## InGa3NP2As in Pmm2, orthorhombic, biaxially strained by -1.5% in the (001) plane
HSE06 results
calculated Eg^dir: 0.644 eV

## Ca2ThTe4 in Cmmm, orthorhombic
M05 results
calculated band gap Eg: 2.90 eV

## Ba2ZnO2Cl2 in C2/m, monoclinic
PBEsol results
GH: 18.35 GPa
Hill-averaged Young's modulus: 47.84 GPa
isotropic Poisson ratio (VRH): 0.304
isotropic aggregate VP: 3.729 km s⁻¹
transverse acoustic velocity vT in polycrystalline form: 1.980 km s⁻¹

## Sc2ZnAl in P4/mmm, tetragonal, biaxially strained by +3% in the (110) plane
PBEsol results
minimum optical phonon frequency ω_min at the Γ point (imaginary modes negative): 138.9 cm⁻¹